When Hf₂TaC₃ in C2/m (element: H) is calculated with DFT (r2SCAN), the average binding energy of interstitial H is -1.49 eV, the volume expansion upon H insertion is 9.5 % and the moles of H atoms taken up per mole of host formula units is 2.
We ran hybrid DFT (HSE06) on Mg₂Si₂As₃P in C2 (element: H) and found that its average binding energy of interstitial H is -0.40 eV, its volume expansion upon H insertion is 2.9 % and its computed E_g (H-filled) is 2.40 eV.
When La₂SbO in P4/nmm (element: H) is calculated with DFT (r2SCAN), the average binding energy of interstitial H is 0.31 eV, the volume expansion upon H insertion is -0.9 %, the moles of H atoms taken up per mole of host formula units is 0.5 and the energy above competing phases after full H insertion is 100 meV per atom.
We ran hybrid DFT (HSE06) on Mg₂ZnO₃ in P-3m1 (element: H) and found that its average binding energy of interstitial H is -0.11 eV, its volume expansion upon H insertion is 38.7 % and its computed E_g (H-filled) is 4.09 eV.
When Sr2IrZn in R3m (element: H) is calculated with rev-vdW-DF2, the average binding energy of interstitial H is 0.52 eV, the volume expansion upon H insertion is 1.2 % and the moles of H atoms taken up per mole of host formula units is 1.
We ran DFT (r2SCAN) on Ba3Ru2O7 in I4/mmm (element: H) and found that its average binding energy of interstitial H is -0.17 eV, its volume expansion upon H insertion is 28.7 % and its moles of H atoms taken up per mole of host formula units is 4.
We ran DFT (r2SCAN) on GaTi₄N₃ in P6₃/mmc (element: H) and found that its average binding energy of interstitial H is -0.19 eV, its volume expansion upon H insertion is 4.6 % and its moles of H atoms taken up per mole of host formula units is 2.